DFT results

| crystal | symmetry | functional | result |
|---|---|---|---|
| cubic Al4 Li1 Pd2 | Fd$\bar{3}$m, no. 227 | r2SCAN | smallest principal value of ħω_p 7.36 eV; principal plasma energy ratio ħω_p,mid/ħω_p,max 1; total solar absorptance of a smooth, flat surface 24 %; luminous transmittance in daylight (10 nm film) 72 %; −ε′/ε″ (800 nm) 5.87; reflectance (800 nm) 93 % |
| Nb5TcNi2B6 | Cm | r2SCAN | volume 10.9 Å³ per atom |